DFT results

compound, space group, system, method, remark, highest optical phonon frequency at Γ [cm⁻¹]
MgLa2GeO6, #148, +1% axial strain in the [11-20] direction, PBEsol, without LO-TO splitting, 699
TeSnO4, #198, -, r²SCAN, without LO-TO splitting, 787
MnRh2Al3, #123, +3% (110) biaxial strain, MACE-MPA-0 (machine-learned potential), without LO-TO splitting, 322
GaAl2N3, #164, sheared by +1.2% between the [0001] and [1-100] axes, r²SCAN, without LO-TO splitting, 794